Computed values

TiSn2 (Fddd), (010) surface, 9.7 Å film by GAM => electron work function 3.77 eV
GaPt12Sn3 (P4/mmm), platinum-site gold (AuPt) (site 2 of 5), 1/24 substitution by r2SCAN+rVV10+SOC (remark: doubtful: it includes the strain energy of another functional's geometry) => ΔE_sub 0.70 eV
N2S2SeY4 (010) (C2/m), 3.8-Å-thick slab by HSE => computed direct gap Eg,dir 3.158 eV
ScCo4Al8 (I4/mmm), neutral Al-on-Co antisite, 26-atom cell by SCAN+rVV10 => density of electronic states g(E) within roughly 0.4 eV on either side of the Fermi level 0.493 states/eV per atom
AgAl5Ti4 (P4/mmm) by HSE => computed energy band gap 0.00 eV
Ca3Pd4Al4 (I-42m), neutral Ca vacancy (site 2 of 2), 33-atom cell by r²SCAN => average outward breathing displacement of the defect's nearest neighbours 0.004 Å, maximum host-atom displacement Δr_max 0.513 Å
Ag2ZnI4 (Pmn21), Bi substituting for Zn, 1 in 4 by GGA-PBEsol => ΔE_sub 1.75 eV
BaSn3, slab model of the (0001) surface, approx. thickness 8 Å, Ge instead of the outermost Sn by GGA-PBEsol => electron work function 3.19 eV
C7GeSi8 (F-43m), neutral carbon self-interstitial (C_i), calculated in a cell of 64 atoms by r²SCAN => maximum host-atom displacement Δr_max 0.643 Å
La3STe2 (P-3m1), neutral sulfur vacancy (VS), calculated in a cell of 24 atoms by LDA => density of electronic states g(E) within roughly 0.4 eV on either side of the Fermi level 0.750 states/eV per atom
CuIn3P2S2 (P-4m2), sulfur-site chlorine (ClS), 1/8 substitution by vdW-DF3-opt2 => ΔE_sub 0.43 eV
Al6NbTi5 (001) (Immm), 17.8-Å-thick slab by HSE => computed energy band gap 0.00 eV
Mg2Ag4SnGeSe8 (C2) by r2SCAN-L (remark: doubtful: it includes the strain energy of another functional's geometry) => E_mix (ref. MgAg2GeSe4 and MgAg2SnSe4, both I-4) 1.993 meV/atom
Ba2HfS2Se2 (I4/mmm) by N12-SX => computed direct gap Eg,dir 1.481 eV
Mn4TiV5 (101) (P4/mmm), 11.2-Å-thick slab by HSEsol => computed energy band gap 0.00 eV
tetragonal SiU3 (101), 9.7-Å-thick slab by r2SCAN+SOC => electron work function 3.57 eV
La5P4Sb (C2/m) by r²SCAN => density of electronic states g(E) within roughly 0.2 eV on either side of the Fermi level 0.066 states/eV per atom
ilmenite CdO3Sn (R-3), tin-site calcium (CaSn), 1/8 substitution by MACE-MPA-0 (machine-learned potential) => ΔE_sub 0.37 eV
Br5Sn2Tl (Fmmm), thallium-site potassium (KTl), 1/4 substitution by B1WC => computed maximum gap around the Fermi energy 3.159 eV, computed highest occupied to lowest unoccupied eigenvalue gap 3.159 eV
RaS4Sr3 (Cmmm), neutral strontium self-interstitial (Sr_i), 32-atom cell, chemical potentials of the pure elements by PET-MAD-S 1.6+D3(BJ) (machine-learned potential) => formation energy 3.81 eV
MgPb2S2Se (P-3m1) by SevenNet-l3i5 (machine-learned potential) => min. optical phonon freq. at Γ (imag. as negative) 40.30 cm⁻¹
OSc4 (Pm-3m), neutral scandium vacancy (VSc) (14-fold site), calculated in a cell of 35 atoms by r²SCAN => density of electronic states g(E) within roughly 0.4 eV on either side of the Fermi level 1.268 states/eV per atom
AuPtW (P4/nmm) by GGA-PBEsol => cell volume per atom 15.9 Å3/atom
IrSn4 (100) (P4/nbm), 9.5-Å-thick slab by r²SCAN (remark: doubtful) => density of electronic states g(E) within roughly 0.2 eV on either side of the Fermi level 0.605 states/eV per atom